Simulation summary

With r2SCAN+rVV10, we obtain for RuCaLi2Cl8 in #2 a mean Bader basin volume (Li) of 3.7 Å³, a mean Bader basin volume (Ca) of 13.4 Å³, a mean Bader basin volume (Ru) of 12.5 Å³ and a mean Bader basin volume (Cl) of 30.6 Å³. Calculations on CaMnO4B in #62 with r2SCAN+U yield an energy above hull of 0.0 meV/atom and a density of 3.69 g/cm³. Calculations on C12H13N3O4S in P-1 with r2SCAN+rVV10 yield a volume of 9.5 Å³ per atom. With DFT (r2SCAN), we obtain for RhMnAs2 in #26 an elastic constant (C44) of 83.3 GPa, an elastic constant (C55) of 81.8 GPa and an elastic constant (C66) of 44.0 GPa. With DFT (r2SCAN), we obtain for Na2BaCuF8 in P-1 an energy above hull of 17 meV/atom, a cohesive energy of 3.90 eV/atom and a density of 4.26 g/cm³. Calculations on Cu3Pd6Mn in #11 with DFT (r2SCAN) yield a mean Bader basin volume (Mn) of 11.0 Å³, a mean Bader basin volume (Pd) of 15.8 Å³ and a mean Bader basin volume (Cu) of 11.1 Å³. With DFT (r2SCAN), we obtain for ZnMg4Ba in #51 a shear modulus of 15.5 GPa, a Young's modulus of 39.4 GPa, a Poisson ratio of 0.27, a density of 3.05 g/cm³, a hydrostatic bulk modulus of 28.4 GPa and a universal anisotropy index of 1.9. With DFT (r2SCAN), we obtain for Sn3CoY in #107 a formation energy of -0.25 eV per atom.